First-principles data

Q: What does a search for the first decomposition (r2SCAN+U), in part estimated by learned potentials give for Cs3 Mn1 O4 (space group P21/m)?
A: The mass loss as O2 in the first decomposition step is 3.1 %.

Q: What does r2SCAN give for Ba2 O6 Rb2 (space group I213)?
A: The mass loss as O2 in the first decomposition step is 5.9 %.